Computed values

crystal & symmetry & case & method & average nearest-neighbor distance [Å] & geometric slab thickness excluding atomic radii [Å] & shortest interatomic contact [Å] \\
\hline
(0001)-oriented LiHg3 surface & P63/mmc, #194 & 9.4 Å thick layer & LDA & 2.929 & 7.132 & 2.900 \\